Computed values

crystal  space group  method  result  expt.
Rb2LiGaBr6 (rubidium lithium gallium bromide)  Fm-3m  r2SCAN+rVV10 shifted to the HSE06 gap  n_∞ 1.88; electronic contribution to the dielectric constant 3.54; n(589 nm) 1.95; direct absorption onset at α = 1 μm⁻¹ 2.95 eV; calculated absorption edge offset above E_g 0.54 eV; direct absorption onset at α = 10 μm⁻¹ 3.77 eV  -
Ag2GaCrF8 (silver gallium chromium fluoride)  Cmmm  r2SCAN+U shifted to the HSE06 gap  n_∞ 1.58; electronic contribution to the dielectric constant 2.51; n(589 nm) 1.60; optical birefringence (λ → ∞) 0.077; Δn at 589 nm 0.087; V_d 40  -
KTiVCl6 (potassium titanium vanadium chloride)  C2/c  r2SCAN+U+rVV10 shifted to the HSE06 gap  n_∞ 1.76; electronic contribution to the dielectric constant 3.11; n(589 nm) 1.85; optical birefringence (λ → ∞) 0.058; Δn at 589 nm 0.162; direct absorption onset at α = 1 μm⁻¹ 2.33 eV  -
BaRhV2O8  P-3  r2SCAN shifted to the HSE06 gap  n_∞ 2.33; electronic contribution to the dielectric constant 5.44; n(589 nm) 2.32; optical birefringence (λ → ∞) 0.075; Δn at 589 nm 0.300; direct absorption onset at α = 1 μm⁻¹ 1.56 eV  -
Cs4CaCd3Cl12  Im-3m  r2SCAN+rVV10 shifted to the HSE06 gap  n_∞ 1.76; electronic contribution to the dielectric constant 3.09; n(589 nm) 1.79; V_d 37; direct absorption onset at α = 1 μm⁻¹ 4.69 eV; calculated absorption edge offset above E_g 0.59 eV  -
Zr2ON2  C2  r2SCAN shifted to the HSE06 gap  n_∞ 2.62; electronic contribution to the dielectric constant 6.87; n(589 nm) 2.78; optical birefringence (λ → ∞) 0.141; Δn at 589 nm 0.168; V_d 13  -
PbSiO3  P2/c  r2SCAN shifted to the HSE06 gap  n_∞ 1.91; electronic contribution to the dielectric constant 3.64; n(589 nm) 1.95; optical birefringence (λ → ∞) 0.017; Δn at 589 nm 0.021; V_d 30  refractive index = 1.961 (monoclinic, at 589 nm, middle principal value), size of the birefringence = 0.021 (alamosite, single crystal, at 589 nm)
Ba2PtPuO6 (barium platinum plutonium oxide)  C2/m  r2SCAN shifted to the HSE06 gap  n_∞ 2.71; electronic contribution to the dielectric constant 7.36; n(589 nm) 2.44; optical birefringence (λ → ∞) 0.698; Δn at 589 nm 0.624; direct absorption onset at α = 1 μm⁻¹ 1.14 eV  -
Cs2TiP4O13  P-1  r2SCAN shifted to the HSE06 gap  n_∞ 1.65; electronic contribution to the dielectric constant 2.72; n(589 nm) 1.67; optical birefringence (λ → ∞) 0.055; Δn at 589 nm 0.065; V_d 36  -
LiPbScO4 (lithium lead scandium oxide)  Imma  r2SCAN shifted to the HSE06 gap  n_∞ 2.03; electronic contribution to the dielectric constant 4.12; n(589 nm) 2.11; optical birefringence (λ → ∞) 0.023; Δn at 589 nm 0.028; direct absorption onset at α = 1 μm⁻¹ 2.90 eV  -
MgVF6 (magnesium vanadium fluoride)  C2/m  r2SCAN+U shifted to the HSE06 gap  n_∞ 1.52; electronic contribution to the dielectric constant 2.31; n(589 nm) 1.54; optical birefringence (λ → ∞) 0.021; Δn at 589 nm 0.021; V_d 34  -
SrInTaO5 (strontium indium tantalum oxide)  C2/c  r2SCAN shifted to the HSE06 gap  n_∞ 1.93; electronic contribution to the dielectric constant 3.74; n(589 nm) 1.98; optical birefringence (λ → ∞) 0.022; Δn at 589 nm 0.027; V_d 31  -
ZnVO(SeO3)2  P21/c  r2SCAN+U shifted to the HSE06 gap  n_∞ 1.88; electronic contribution to the dielectric constant 3.54; n(589 nm) 1.92; optical birefringence (λ → ∞) 0.077; Δn at 589 nm 0.083; V_d 34  -
Na5P3O10  C2/c  r2SCAN shifted to the HSE06 gap  n_∞ 1.51; electronic contribution to the dielectric constant 2.27; n(589 nm) 1.52; optical birefringence (λ → ∞) 0.015; Δn at 589 nm 0.015; V_d 78  Na5P3O10 (β): refractive index = 1.502 (at 589 nm, greatest principal value)
LaTeCl  P4/nmm  r2SCAN+rVV10 shifted to the HSE06 gap  n_∞ 2.73; electronic contribution to the dielectric constant 7.44; n(589 nm) 3.05; optical birefringence (λ → ∞) 0.167; Δn at 589 nm 0.283; direct absorption onset at α = 1 μm⁻¹ 1.78 eV  -
Cu4O10Se3  P-1  r2SCAN shifted to the HSE06 gap  n_∞ 1.93; electronic contribution to the dielectric constant 3.72; n(589 nm) 2.00; optical birefringence (λ → ∞) 0.075; Δn at 589 nm 0.087; V_d 15  -